DFT results

According to HSE06 ΔSCF on r2SCAN geometries, an O atom (neighbours Ga at 1.82 Å (which has 4 O), Zn at 1.98 Å (5 O), In at 2.14 Å (4 O); 2.4 Å from the defect) at an O vacancy (charge 0; the missing O was bonded to 1 In and 2 Ga; nearest metals Ga at 1.6 Å, In at 1.7 Å, Ga at 2.5 Å, Zn at 3.0 Å and Ga at 3.5 Å) in low-density amorphous structure of InGaZnO₄ at 5.53 grams per cubic centimetre (remark: not checked against measurements; a learned potential made the glass) has a core-level O 1s binding-energy shift (relative to its element's mean in the defect-free film) of -0.10 eV.